Crystal, Case, Method, Remark, Result
Pt in place of Mo at the interface of MoSi2(110) on Si(001), 1.12×10¹⁴ per cm², DFT-HSE06, another sort of site lies lower; an idealized interface; the same calculation in r2SCAN failed its lab check, electron barrier 0.75 eV; hole barrier 0.40 eV
F interstitial at the PtSi/Si0.5Ge0.5 interface with PtSi(110) ∥ Si0.5Ge0.5(111), 1.25×10¹⁴ atoms/cm², DFT-HSE06, another sort of site lies lower; the Fermi level reaches a band edge; a lone dopant may differ; an idealized interface; the same calculation in r2SCAN failed its lab check, electron barrier 0.98 eV; hole barrier -0.06 eV
Gd5Si3 on Si(111), -, DFT-r2SCAN, -, interface energy 0.13 J/m²
HfB2 on a ZnO(000-1) substrate, -, r2SCAN with HSE06 band edges, this method failed its lab check, electron barrier 1.35 eV; hole barrier 1.15 eV
Al2O3(0001) (R-3c) on a RuAl(111) (Pm-3m) substrate, -, r2SCAN+rVV10, an idealized interface; this method failed its lab check, inverse interface capacitance with relaxed ions -0.9 m²/F; added equivalent oxide thickness with relaxed ions -0.3 Å
F-43m InSb(110) on F-43m HfPdSn(110), -, r2SCAN+rVV10, -, work of separation 2.17 J/m²; shortest distance across 2.68 Å; interface dipole -0.37 eV
Co(0001) on Si-ended La2SiO5(010) (X1 oxyorthosilicate structure), -, r2SCAN+rVV10 with HSE06 band edges, -, electron barrier 2.30 eV
Ta2C(10-10) (P-3m1) on a ScAlN2(100) (Pmc2_1) [wurtzite (11-20)] substrate, -, r2SCAN+rVV10, this method failed a lab check: work of separation, work of separation 2.97 J/m²
"ZrO2/crystalline Pd interface, interfacial oxygen 7 nm⁻²", -, r2SCAN with HSE06 band edges, a learned potential made the glass; doubtful, hole barrier 1.858 eV
ZrO2/crystalline Nb3ZrN4 interface, -, DFT-r2SCAN, a learned potential made the glass; this method failed its lab check, effective work function 3.596 eV
baryte-structured BaSO4(100)–Ru(0001) interface, -, r2SCAN+rVV10, this method failed a lab check: a work of adhesion's change between two substrates, work of separation 0.72 J/m²; work of adhesion (at most twice the metal's surface energy) 0.72 J/m²; contact angle 141 degrees
Pt7Cu on an AlGaAs2(001) substrate, -, r2SCAN with HSE06 band edges, this method failed its lab check, electron barrier 1.10 eV; hole barrier 0.64 eV
Si-on-Al or Si-on-Ga substitutional defect at the interface of Al0.25Ga0.75As on (001) GaAs, 1.56×10¹⁴ atoms/cm², DFT-HSE06, -, "energy relative to the main interface site (in place of Ga, in the interior of GaAs) 0.00 eV; energy relative to the main interface site (in place of Ga, in the third atomic layer of GaAs) 0.00 eV; energy relative to the main interface site (in place of Ga, in the first atomic layer of GaAs) 0.00 eV; energy relative to the main interface site (in place of Ga, in the interior of Al0.25Ga0.75As) 0.00 eV"
aluminium diboride-structured ScB2(10−11)–Ir(111) interface, -, r2SCAN+rVV10, this method failed its lab check, work of separation 4.34 J/m²; work of adhesion (at most twice the metal's surface energy) 4.34 J/m²; contact angle 61 degrees
TiW(111) (Fd-3m) [bcc (111)] on a Na2Te(111) (Fm-3m) substrate, -, r2SCAN+rVV10, -, shortest distance across 2.97 Å; interface dipole 1.46 eV
Ta0.8Al0.2O2.3/GaN interface, -, DFT-r2SCAN, a learned potential made the glass, insulator density 6.375 g/cm³; insulator's optical permittivity 3.744